compound, space group, theory, remark, result
orthorhombic SrAl₂O₄, Ama2, r²SCAN, signs depend on the cell's orientation, second-order non-linear optical coefficient d32 -0.56 pm/V; second-order non-linear optical coefficient d31 -0.45 pm/V; second-order non-linear optical coefficient d33 0.37 pm/V
monoclinic Mg₂Si₅N₈, Cc, r²SCAN, signs depend on the cell's orientation, second-order non-linear optical coefficient d32 0.35 pm/V
tetragonal Ca₄Al₆WO₁₆, I4̄, r²SCAN, signs depend on the cell's orientation, second-order non-linear optical coefficient d14 0.01 pm/V
tetragonal Cu₂AlBS₄, I4̄, r²SCAN, signs depend on the cell's orientation, second-order non-linear optical coefficient d31 -5.95 pm/V; second-order non-linear optical coefficient d14 -2.77 pm/V
monoclinic CaAl₂SiO₆, Cc, r²SCAN, signs depend on the cell's orientation, second-order non-linear optical coefficient d33 -0.10 pm/V
tetragonal Ba₂GeTe₂F₂, P4̄m2, r²SCAN, signs depend on the cell's orientation, second-order non-linear optical coefficient d31 -0.74 pm/V